At the optB88-vdW//rev-vdW-DF2 level, N(CH$_{3}$)$_{2}$* → CH$_{3}$NCH$_{2}$* + H* on Si-terminated NbSi$_{2}$(10$\bar{1}$2) with 13.7 Si/nm² preadsorbed (lateral cell area: 1.53 nm²) (remark: not checked against measurements; the surface itself rearranges; the layer rearranges into a higher form than its reference, and a lower one may exist; the layer rearranges into a lower form than its reference; the layer has a lower arrangement that the search missed) shows a Δ$_{r}$E for separately adsorbed species of -0.01 eV.

At the HSE06 ΔSCF on r2SCAN+rVV10 geometries level, an N atom (in C10H31N5Ta; bonded to H, 2 C and Ta; donating an H bond to O) of reacted Ta(NMe2)5 (turned into C10H31N5Ta (with H from the slab, on O)) on hydroxylated monoclinic ZrO$_{2}$ ($\bar{1}$11) facet with 4.5 μ-OH groups per nm² (adsorption density 0.75 nm⁻²) (remark: not checked against measurements; other products may be lower) shows a ΔBE(N 1s) referenced to N with 2 C neighbors and one Ta neighbor in gaseous Ta(NMe2)5, 5-atom average of 1.36 eV.

At the LDA on PBEsol geometries level, randomly distributed substitutional S on Al sites in cubic Al (aluminum) (Fm$\bar{3}$m) (defect-to-lattice-site ratio 5.8:100) (remark: many defects may have changed form on relaxing) shows a density of states at the Fermi level of 0.40 states/(eV atom).

At the r²SCAN level, an O atom (bonded to 1 In, 1 Ga and 1 Zn; to 1 In, 1 Ga and 2 Zn without the defect; 2.04 Å from the defect) at interstitial H (charge -1; as a hydroxyl; nearest metals Zn at 2.3 Å, In at 2.5 Å, Ga at 2.8 Å, In at 3.0 Å and Zn at 3.2 Å) in amorphous mixed oxide of indium, gallium and zinc in the atomic proportions 5:1:6 (remark: such values missed their lab check; a learned potential made the glass; it may ionize in a larger cell; metals trap two of the electrons, and in HSE06 such forms are almost never as stable as charge +1; includes a lasting rearrangement of the glass) shows an oxygen-17 quadrupolar coupling C_Q of 4.53 MHz and a quadrupolar asymmetry parameter η$_{Q}$ of 0.65.

At the ωB97M-V/SMD//B3LYP-D4 level, the aqueous-phase Si-H cleavage reaction between HF and the SiH(SiH$_{3}$)F-H cluster representing silicon (microsolvated by 3 extra waters, 1 mol/L etchant, associative route) (remark: this method missed its lab check) shows a Gibbs free energy of activation ΔG‡ at 25 °C for the greatest climb from the reactants or any previously reached minimum of 58.3 kJ mol⁻¹, a decadic logarithm of the Eyring–Polanyi rate per bond in s⁻¹ at 25 °C with etchant at 1 mol dm⁻³ of 2.6 and a log10 k$_{Eyring}$ (second order, per bond, k in L mol⁻¹ s⁻¹, dilute limit, 25 °C) of 2.6.

According to LAK on r2SCAN geometries, an O atom (bonded to 3 In and 1 Ga; 3.90 Å from the defect) at interstitial H (charge -1; as a hydroxyl; nearest metals Ga at 2.4 Å, In at 2.5 Å, Ga at 2.7 Å, Zn at 2.7 Å and In at 2.7 Å) in amorphous In-Ga-Zn oxide (In:Ga:Zn = 2:1:1) (remark: such values missed their lab check; a learned potential made the glass; metals trap two of the electrons, and in HSE06 such forms are almost never as stable as charge +1; includes a lasting rearrangement of the glass) has an oxygen-17 quadrupolar coupling C_Q of 1.42 MHz.

According to PBEsol ΔSCF on r2SCAN+rVV10 geometries, a surface Co atom (bonded to 9 Co, and to C and Al of the adsorbate; 0.1 Å above the adsorbate-free surface's top heavy atom) beside intact adsorbed AlEt3 on clean Co(0001) (adsorption density 1.19 nm⁻²) (remark: its lab check passed, but had no case like this; partly dissociated, with a bond stretched by over 18%; its calibration, in a metal, may not carry over; at best metastable, as a reacted form is lower; about the mean of a spin-split line) has a binding energy of the Co 2p3/2 photoemission line (zero at the Fermi level, calibrated using one measured line) of 778.33 eV.

At the RPBE+D4 level, Mn at the coincidence interface of Ru(0001) with two sheets of graphene (one solute atom per 0.82 nm², matched at 13:16 surface cells, rotated by 13.9°, graphene strained by -1% and -1%) (remark: the same calculation in r2SCAN missed its lab check; an idealized interface, with no sites tried inside the graphene; its dispersion energy is unsure; its electronic state is unsure) shows a Rice-Wang ΔW$_{sep}$ per solute, solute retained on the cleaved Ru surface (< 0 embrittling) of 0.07 eV.

At the rev-vdW-DF2 level, one Pt atom on free-standing monolayer 1H-TaS2 with one Ta vacancy (remark: not checked against measurements; leaving the opening costs more) shows an activation energy for penetration of the sheet from its lowest-energy site of 0.32 eV.

According to r2SCAN + a Boltzmann size-effect model, orthorhombic CoGe$_{2}$Y (Cmcm) ((100)-oriented single crystal, current in the (100) plane at 90° to [001], completely diffuse boundary scattering at the surfaces) (remark: not checked against measurements; its bulk resistivity comes from a calculation that missed its lab check) has a ρ(295 K) of a square wire, w = h = 5 nm of 164 uOhm cm, a ρ(295 K) of a square wire, w = h = 10 nm of 108 uOhm cm and a ρ(295 K) of a square wire, w = h = 20 nm of 80.7 uOhm cm.

According to HSE, a Sr atom occupying a Hf lattice site next to a W atom occupying a Hf lattice site in monoclinic hafnium oxide (charge -1, spin 1/2, about C1 symmetry, nucleus: Hf with 7 O at 2.04 to 2.22 Å, 3.39 Å from the atom with the most spin) (remark: hardly checked against measurements for such a metal; the isotropic part lacks core polarization) has a ¹⁷⁷Hf Fermi contact hyperfine interaction of 21.3 MHz and an axial part (A∥ − A$_{iso}$)/2 of the ¹⁷⁷Hf hyperfine tensor of 0.67 MHz.

At the r²SCAN level, a Zn atom (bonded to 4 O; 3.95 Å from the defect) at an O vacancy holding one H (charge +1; as H on metal; the missing O was bonded to 2 In and 2 Zn; nearest metals Zn at 2.0 Å, Zn at 2.0 Å, In at 2.2 Å, In at 2.9 Å and Zn at 3.2 Å) in amorphous In-Zn mixed oxide with a molar In-to-Zn ratio of 1:5 (remark: such values missed their lab check; a learned potential made the glass) shows a C_Q(⁶⁷Zn) of 24.8 MHz and a quadrupolar asymmetry parameter η$_{Q}$ of 0.17.

At the LAK on r2SCAN geometries level, an H atom (neighbours Ga at 1.69 Å (which has 3 O), Ga at 1.74 Å (3 O); nearest O at 2.60 and 2.63 Å) at an O vacancy holding one H (charge 0; as H on metal; the missing O was bonded to 2 Ga and 1 Zn; nearest metals Ga at 1.8 Å, Ga at 1.8 Å, Zn at 2.2 Å, Ga at 3.0 Å and Zn at 3.1 Å) in amorphous Ga-Zn mixed oxide with a molar Ga-to-Zn ratio of 2:1 (remark: not checked against measurements; a learned potential made the glass; this form is never the stable one in HSE06) shows an A$_{iso}$(¹H) of 1.3 MHz, a principal value of A(¹H) with the smallest magnitude of 0.2 MHz, a ¹H HFCC (intermediate-magnitude principal component) of 0.3 MHz and a ¹H hyperfine coupling tensor principal component (largest in magnitude) of 3.2 MHz.

According to CCSD(T)//ωB97X-D3(BJ), the gas-phase ion-pair formation e⁻ + Se(NHMe)(NEtMe) → Se(NHMe)⁻ + NEtMe⁺ (rearranged) + e⁻ (remark: not checked against measurements) has a thermodynamic threshold (T = 0 K) of 5.73 eV.

According to RPBE, diffusion of silver in bulk iridium (remark: the same calculation in r2SCAN missed its lab check) has an energy of Ag in the substitutional position above its ground-state configuration there of 0.00 eV and an energy of substitutional Ag paired with an Ir-site vacancy, relative to the lowest-energy Ag state there of 1.36 eV.

According to r²SCAN, a N interstitial in cubic Au (gold) (Fm$\bar{3}$m) (energetically preferred site, N with 4 neighboring Au) has a N LVM energy (lowest of 3 modes, fixed host) of 60 meV, a second-lowest of the three local vibrational mode energies of N (host atoms fixed) of 60 meV and a vibrational quantum hν of N in a rigid host (stiffest of three modes) of 60 meV.

According to optB86b-vdW on r2SCAN geometries, vacancy-mediated Sc diffusion in cubic ZrC (zirconium carbide) (Fm$\bar{3}$m) (Zr-site species + V_Zr pair, chemical-potential range cut off by elemental precipitation or spontaneous vacancies, stability against other compounds not imposed) (remark: the same calculation in r2SCAN missed its lab check; a lower path may be missing; diffusion in real samples may be far faster) has an activation energy of diffusion with equilibrium vacancies, Zr-rich of 12.18 eV and an activation energy of diffusion with equilibrium vacancies, C-rich of 10.99 eV.

According to r2SCAN-D4/SMD//B3LYP-D4, the aqueous-phase Si-H cleavage reaction between HF and the SiH(SiH$_{3}$)$_{2}$-H cluster representing silicon (microsolvated by 2 extra waters, 1 mol/L etchant, associative route) (remark: this method missed its lab check) has a Gibbs free energy of the reactant complex relative to the separated reactants at 25 °C of 28.3 kJ mol⁻¹, a relative Gibbs free energy of TS1 (Si-F bond forming and 2 H transfers, 25 °C, separated reactants set to zero) of 110.8 kJ mol⁻¹, a ΔG(separated reactants → intermediate adduct) at 25 °C of 105.0 kJ mol⁻¹ and a ΔG(separated reactants → product complex) at 25 °C of -28.7 kJ mol⁻¹.

At the GGA-PBEsol level, the band of the skeletal bend at N bonded to two C and Ge (mixed with the Ge-N stretch of N bonded to two C and Ge; motion of the slab's own bonds; one mode per cell) at the reacting site after the step SiMe3(NMe2) → SiMe3* + NMe2* on bare p(2x2) Ge(100) slab with buckled Ge–Ge dimers (A$_{cell}$ = 1.3 nm²) (remark: the product may have lower forms) shows a harmonic wavenumber of 323 cm^-1.

At the r2SCAN+rVV10 level, perovskite SrZrO3 with 1 Ce for Zr in 8 formula units (stress-free, space group P-1) (remark: not checked against measurements) shows a maximum O displacement from the ideal position of 0.60 Å.

At the r2SCAN on r2SCAN+rVV10 geometries level, a C atom (in C8H21N3Ta; bonded to 3 H and C; one of 5 alike) of the adsorbed product of the step N-Ta(NtBu)(NEt2)2* + NH3 → N-Ta(NtBu)(NH2)(NEt2)* + HNEt2 (earlier: Ta(NtBu)(NEt2)3 binds at N-H and loses NEt2 as HNEt2) on (0001) surface of β-Si$_{3}$N$_{4}$ with NH$_{2}$ and NH coverages of 6.0 and 6.0 nm⁻² (adsorption density 0.67 nm⁻²) (remark: the product may have lower forms) shows a C Bader charge (ground state) of -0.01 e, a final-state partial charge on C from Bader analysis, including the charge of the core hole of -1.06 e, a ΔN$_{Bader}$ of the adsorbate (core-hole state minus ground state, overestimates charge transfer) of 0.10 and a range (max − min) of C 1s shifts over like atoms in the initial-state approximation of 0.37 eV.

At the TASK on r2SCAN geometries level, GaAlAs$_{2}$ (space group P-4m2) in which Zn replaces 6.25% of the Al atoms (6.8×10²⁰ cm⁻³) (chemically ordered alloy, periodic neutral impurities, r2SCAN lattice of the undoped host, spin-orbit coupling neglected) (remark: not checked against measurements) shows an E$_{V}$ − E$_{F}$ of 0.183 eV and an E$_{CBM}$ − E$_{F}$ of 2.118 eV.

According to HSE06 ΔSCF on r2SCAN+rVV10 geometries, a Si atom (in Cl4Si2; bonded to 2 Cl and Si, and to O of the surface; Si-Cl 2.04 Å, Si-Si 2.36 Å, Si-surface O 1.60 Å) of reacted Si2Cl6 (split into Cl4Si2 (on O) and 2 × Cl (on Ga)) on bare β-Ga2O3(010) (coverage 0.73 per nm²) (remark: not checked against measurements; the surface is metastable, as it has a lower form; other products may be lower) has a Si 2p3/2 core-electron binding energy shift (ΔCEBE) relative to Si bound to 3 Cl and Si in an isolated Si$_{2}$Cl$_{6}$ molecule of -1.74 eV.

According to harmonic transition-state theory on rev-vdW-DF2, the reaction Ru(CH2CHCHCH2)(PhEt)* → Ru(PhEt)* + CH2CHCHCH2* on Ru(0001) precovered with 10.1 H per nm² (1.59 nm² cell, PhEt: ethylbenzene) (remark: this method missed its lab check on clean surfaces' barriers; an adsorbate's ring lies on the surface, and has nearly left its metal; the barrier may be far too high, as the path may not begin at the reactant's lowest pose; the search may have missed a lower arrangement of the layer; the saddle is mainly another motion than the bond's breaking; may be too fast, as any rise to the separated fragments isn't counted) has a lg(k$_{fwd}$/s⁻¹) at 200 °C of -4.3, a lg(k$_{fwd}$/s⁻¹) at 300 °C of -1.0 and a lg(k$_{fwd}$/s⁻¹) at 400 °C of 1.3.